Calculations on Rb3Ca2MgCl9 in P-3m1 with r2SCAN+rVV10 yield a magnitude of CQ(Mg) of 0.199 MHz and a Mg NQR frequency ν_NQR (highest line) of 0.060 MHz.
Calculations on Hf2Pt2CuZn in Ibam with r2SCAN meta-GGA yield a magnitude of CQ(Cu) of 11.0 MHz, a Cu NQR frequency ν_NQR (highest line) of 5.77 MHz, a main component Vzz of the EFG tensor at Zn of -6.13 ×10²¹ V/m², an EFG asymmetry parameter η at the Zn site of 0.15, a magnitude of CQ(Zn) of 18.1 MHz and a Zn NQR frequency ν_NQR (highest line) of 5.40 MHz.
Calculations on V2Ni2Pd in P4/mbm with r2SCAN meta-GGA yield a magnitude of CQ(Ni) of 8.85 MHz, a Ni NQR frequency ν_NQR (highest line) of 4.49 MHz, a main component Vzz of the EFG tensor at Pd of 0.64 ×10²¹ V/m², an EFG asymmetry parameter η at the Pd site of 0.00, a magnitude of CQ(Pd) of 10.3 MHz and a Pd NQR frequency ν_NQR (highest line) of 3.08 MHz.
With r2SCAN+rVV10, we obtain for GaHf2Te4 in C2/m a magnitude of CQ(Hf) of 778 MHz and a Hf NQR frequency ν_NQR (highest line) of 167 MHz.